DFT results

WSrBa2O6 (No. 12) by r²SCAN+D3(BJ)-ATM (remark: doubtful: it includes the strain energy of another functional's geometry) => mixing energy relative to Ba3WO6 and Sr3WO6 in the C2/m structure -67.66 meV per atom